First-principles data

With GGA-PBEsol, we obtain for a (001) thin film of YbPdZn (thickness ≈ 8 Å) (remark: doubtful) a N(E) within ~0.2 eV of EF of 2.548 states/eV per atom.

Calculations on InGaSSe [Pmn21] with HSEsol yield a calculated bandgap energy of 1.8 eV.

Calculations on the (001) surface plane of Au4Si [C222_1] (11.7 Å slab) with r²SCAN yield a N(E) within ~0.2 eV of EF of 0.291 states/eV per atom.

With HSE, we obtain for the (110) surface of monoclinic HfO2 [P21/c] (7.2 Å film) an ionization potential of 7.0 eV.

Calculations on the (010) surface plane of ordered In1.5Ga0.5NAs [Cm] (9.6 Å slab) with HISS yield a calculated bandgap energy of 1.4 eV.

Calculations on the (001) surface plane of Sc3BiTe2 [Immm] (6.2 Å slab) with HSE (remark: doubtful: it includes the strain energy of another functional's geometry) yield a surface formation energy of 0.7 J m⁻².

With GGA-PBEsol, we obtain for YHOSe [P2_1/m] a lowest zone-center optical phonon frequency (negative if imaginary) of 92.21 cm-1.

With r²SCAN, we obtain for neutral Vac_Al (site 3 of 3) in La2AgCu3Al4 [P-4m2] (calculated in a cell of 30 atoms) a N(E) within ~0.4 eV of EF of 0.592 states/eV per atom.